First-principles data

## Al₃PAs₂ (#156)
LDA results
polycrystalline transverse sound velocity: 3.651 km/s
Debye temperature derived from elastic moduli: 434.4 K

## ordered Ta₀.₆Nb₀.₄C (#166), -1% uniaxial strain along [11-20]
PET-OMat-S (machine-learned potential) results
average volume per atom: 11.3 Å³/atom